We ran EV93 on ordered In0.125Ga0.375Al0.5N [P3m1] (+2.25% [0001] uniaxial strain) and found that its hole effective mass (harmonic mean over directions) is 0.807 m0.
When InPS3Se [P1] is calculated with GGA-PBEsol, the hole effective mass (harmonic mean over directions) is 0.716 m0, the polycrystalline shear modulus in the Voigt-Reuss-Hill approximation is 12.04 GPa, the Hill-averaged Young's modulus is 30.23 GPa, the ν (Hill average) is 0.256 and the longitudinal sound velocity vl (polycrystalline) is 3.196 km/s.
When Ga2Al4P3Sb3 [P-4m2] is calculated with rMGGAC, the hole effective mass (harmonic mean over directions) is 0.273 m0.
We ran GGA-PBEsol on MoO6Sr3 [P21/c] ((100) plane strained biaxially by +2%, remaining dimensions unchanged) (remark: doubtful) and found that its hole effective mass (harmonic mean over directions) is 4.337 m0.